[r2SCAN] HgCd4S5 (space group R3m): weight loss as sulfur in the first decomposition step = 4.0 %
[r2SCAN] LaIn3S6 (space group P21/m): weight loss as sulfur in the first decomposition step = 3.2 %
[r2SCAN] LiSbS (space group P4/nmm): weight loss as sulfur in the first decomposition step = 10.0 %
[r2SCAN] AlZn2AgS4 (space group I-42m): weight loss as sulfur in the first decomposition step = 4.1 %